Computed values

Q: What does PBEsol give for K₂ScInO₄ (P6̄m2)?
A: The average electron effective mass is 0.49 m0.

Q: What does HSE06+D3 give for SiBr4 (I-43m) (at 1 GPa) (remark: doubtful: two programs disagree under rev-vdW-DF2)?
A: The average electron effective mass is 1.03 m0.

Task: estimate the PBEsol+U result for TlNiAlF₆ (P312) (+1.2% biaxial strain in the (0001) plane).
Answer: average electron effective mass 4.01 m0

Task: estimate the revTPSS result for ordered Si₀.₅Ge₀.₅ (P3m1).
Answer: average electron effective mass 0.27 m0